Computed values

Ca20PbHgSn6As6Se18 (space group P31m, #157) was studied in r²SCAN+rVV10, where its density equals 4.54 g/cm³, its energy above competing phases equals 30 meV/atom and its cohesive energy equals 4.33 eV/atom.
Within DFT (r2SCAN), Gd2YMg2Si3O11N (space group I-4) is found to have a density of 5.39 g/cm³, an energy above competing phases of 21 meV/atom and a cohesive energy of 6.49 eV/atom.
Within DFT (r2SCAN), CuZrNS (space group R-3m) is found to have a density of 5.83 g/cm³, an energy above competing phases of 55 meV/atom and a cohesive energy of 5.60 eV/atom.
TiFeSi (space group Pnma, #62) was studied in DFT (r2SCAN), where its density equals 5.45 g/cm³, its energy above competing phases equals -35 meV/atom, its cohesive energy equals 5.32 eV/atom and its states at Fermi level equals 0.25 per eV per atom. Experimentally, TiFeSi (ordered Fe2P-type superstructure, orthorhombic, Ima2) has a density of 5.57 g/cm³ (directly measured density).
Within r²SCAN+rVV10, ordered CoTeBr0.5Cl0.5 (space group Pmm2, #25) is found to have a density of 6.07 g/cm³, an energy above competing phases of 154 meV/atom, a cohesive energy of 3.33 eV/atom and a states at Fermi level of 0.16 per eV per atom.
Cu2MgSiTeSe3 (space group Cm) was studied in DFT (r2SCAN), where its density equals 4.86 g/cm³, its energy above competing phases equals 47 meV/atom and its cohesive energy equals 3.56 eV/atom.
MnIr2Au2Al (space group P4mm, #99) was studied in DFT (r2SCAN), where its density equals 15.74 g/cm³, its energy above competing phases equals 130 meV/atom, its cohesive energy equals 5.04 eV/atom and its states at Fermi level equals 0.48 per eV per atom.
Within DFT (r2SCAN), BaHf8C4O8 (space group P-3m1) is found to have a density of 8.83 g/cm³, an energy above competing phases of 143 meV/atom, a cohesive energy of 7.57 eV/atom and a states at Fermi level of 0.16 per eV per atom.
Within DFT (r2SCAN), GdAg8CuHg14Ga8S32 (space group P1, #1) is found to have a density of 6.03 g/cm³, an energy above competing phases of 34 meV/atom and a cohesive energy of 2.90 eV/atom.
SiC (space group P6_3mc, #186) was studied in DFT (r2SCAN), where its density equals 3.18 g/cm³, its energy above competing phases equals 45 meV/atom and its cohesive energy equals 6.40 eV/atom. In the lab, SiC (zincblende, F-43m) shows a cohesive energy of 6.15 eV per atom. In the lab, SiC (α (hexagonal), P63mc) shows a density of 3.217 g/cm³.
Y4C5 (space group Pbam, #55) was studied in r²SCAN+rVV10, where its density equals 4.81 g/cm³, its energy above competing phases equals 3 meV/atom, its cohesive energy equals 6.70 eV/atom and its states at Fermi level equals 0.35 per eV per atom.
CuMgBeInTe4 (space group Pc, #7) was studied in r²SCAN+rVV10, where its density equals 5.24 g/cm³, its energy above competing phases equals 28 meV/atom and its cohesive energy equals 3.32 eV/atom.
HgMoO4 (space group C2/c, #15) was studied in DFT (r2SCAN), where its density equals 7.24 g/cm³, its energy above competing phases equals -63 meV/atom and its cohesive energy equals 4.49 eV/atom.
V4Pd2C3 (space group C2/m, #12) was studied in DFT (LDA), where its density equals 7.90 g/cm³, its energy above competing phases equals 30 meV/atom and its states at Fermi level equals 0.71 per eV per atom.
Within r²SCAN+U, MoO3 (space group R3, #146) is found to have a density of 3.46 g/cm³ and an energy above competing phases of 28 meV/atom. As measured, MoO3 (orthorhombic layer structure, Pbnm, Pnma) has a density of 4.709 g/cm³ (298 K, from lattice parameters).
CuAlSi2N4 (space group I-4, #82) was studied in DFT (r2SCAN), where its density equals 4.29 g/cm³, its energy above competing phases equals 86 meV/atom and its cohesive energy equals 5.57 eV/atom.
Ca2Ir2Sn (space group C2/c, #15) was studied in DFT-PBEsol, where its density equals 8.84 g/cm³, its energy above competing phases equals 12 meV/atom and its states at Fermi level equals 0.21 per eV per atom.
Within r²SCAN+rVV10, Cs2Rb3Na2Ag8V5O20 (space group I-42m) is found to have a density of 5.25 g/cm³, an energy above competing phases of 28 meV/atom and a cohesive energy of 4.61 eV/atom.
Within DFT (r2SCAN), MoCr4C4N (space group P321) is found to have a density of 7.07 g/cm³, an energy above competing phases of 139 meV/atom, a cohesive energy of 5.55 eV/atom and a states at Fermi level of 0.24 per eV per atom.
Within DFT (r2SCAN), LiB6 (space group Cmmm) is found to have a density of 2.30 g/cm³ and an energy above competing phases of -15 meV/atom.
Ca3Si8H (space group R-3m) was studied in DFT (r2SCAN), where its density equals 2.34 g/cm³, its energy above competing phases equals 15 meV/atom, its cohesive energy equals 4.17 eV/atom and its states at Fermi level equals 0.14 per eV per atom.
Cu3AuAl4O8 (space group R-3m, #166) was studied in DFT (r2SCAN), where its density equals 6.36 g/cm³, its energy above competing phases equals 36 meV/atom and its cohesive energy equals 5.50 eV/atom.
Within r²SCANh, EuSc22HfTe12S24 (space group Pmm2, #25) is found to have a density of 3.93 g/cm³ and an energy above competing phases of 41 meV/atom.
Within r²SCAN+U, Cs4Ti3Cl10 (space group Cmce) is found to have a density of 3.24 g/cm³ and an energy above competing phases of 17 meV/atom.